1. FeLi3O2F2 (space group P2/c, No. 13): r2SCAN+U E_f -2.48 eV per atom
2. Ga5IrCa (space group P4/mmm, No. 123): r²SCAN E_f -0.46 eV per atom
3. Sc6CuAg5 (space group Immm): r²SCAN E_f -0.26 eV per atom
4. Tl2Na2OBr2 (space group I4/mmm, No. 139): r2SCAN+rVV10 E_f -1.24 eV per atom
5. ordered Ba2.5Sr0.5Bi2 (space group C2/m, No. 12): r2SCAN+rVV10 E_f -1.09 eV per atom
6. In6Ba (space group P4/nbm, No. 125): r²SCAN E_f -0.34 eV per atom
7. In5Co2Y (space group Immm, No. 71): r²SCAN E_f -0.07 eV per atom
8. ZnCd3Rb2F12 (space group R-3m, No. 166): r²SCAN E_f -2.31 eV per atom
9. Au6HfY (space group Pmm2, No. 25): r²SCAN E_f -0.63 eV per atom
10. Co(H2PO2)Cl·H2O (space group Pbca, No. 61): r2SCAN+U+rVV10 E_f -1.16 eV per atom
11. K3LuB2O6 (space group Pnnm, No. 58): r²SCAN E_f -2.69 eV per atom
12. TaSrON2 (space group C2/m, No. 12): r²SCAN E_f -1.82 eV per atom
13. In14Ca13 (space group C2/m, No. 12): r²SCAN E_f -0.55 eV per atom
14. SrAuGe2 (space group Cmcm): r²SCAN E_f -0.54 eV per atom
15. MnRuSi2 (space group Pmma): r²SCAN E_f -0.39 eV per atom
16. Ga3LaGe (space group Cmcm, No. 63): r²SCAN E_f -0.45 eV per atom
17. SrPt2Zn3 (space group P6/mmm): r²SCAN E_f -0.67 eV per atom
18. Hf3MnTe8 (space group R-3m, No. 166): r2SCAN+rVV10 E_f -0.80 eV per atom
19. ZnGa8Al2 (space group C2/m): r²SCAN E_f 0.11 eV per atom
20. Ga4ZnLa (space group P6/mmm, No. 191): r²SCAN E_f -0.40 eV per atom
21. TlPbSnBr5 (space group C2/c): r2SCAN+rVV10 E_f -0.88 eV per atom
22. RhCs3Cl6 (space group C2/m, No. 12): r2SCAN+rVV10 E_f -1.80 eV per atom
23. Ag2S2O7 (space group C2/m, No. 12): r²SCAN E_f -1.02 eV per atom
24. C15H13FN2O (space group C2): r2SCAN+rVV10 E_f -0.14 eV per atom
25. C26H16F8P2 (space group P-1): r2SCAN+rVV10 E_f -0.30 eV per atom
26. W2O11P2 (space group P21/m, No. 11): r²SCAN E_f -2.31 eV per atom
27. GaCu2NiLa (space group Imm2, No. 44): r²SCAN E_f -0.30 eV per atom
28. Cu2LaBaSb2 (space group P-3m1, No. 164): r2SCAN+rVV10 E_f -0.87 eV per atom
29. ZnCo4Ge6 (space group I-42m, No. 121): r²SCAN E_f -0.03 eV per atom
30. Nb3S4 (space group P-3m1, No. 164): r2SCAN+rVV10 E_f -1.26 eV per atom
31. Sr3CaTa2O9 (space group P21/c): r²SCAN E_f -3.34 eV per atom
32. SnPd9Fe2 (space group P4/mmm, No. 123): r²SCAN E_f -0.26 eV per atom